Calculated properties

Formula; Functional; Remark; Surface reaction energy ΔE, each adsorbate in its own cell [eV]
the reaction HI* + Cl* → HCl* + I* on Ru(0001); rev-vdW-DF2; not checked against measurements; -0.41